Calculations on an F atom (bonded to Hf of the surface; accepting 2 H bonds from O) of reacted HF (split into F (on Hf) and H (on O)) on hydroxylated (-111) surface of monoclinic HfO2 (2.3 terminal OH/nm², 2.3 bridging OH/nm², 2.3 H2O/nm²) (adsorbed at a surface density of 0.76 × 10¹⁴ per cm²) with HSE06 ΔSCF on r2SCAN+rVV10 geometries (remark: its lab check passed, but had no case like this; other products may be lower) yield a F 1s core ionization energy (relative to the vacuum level of the surface with no adsorbate, calibrated using one experimental peak) of 689.36 eV.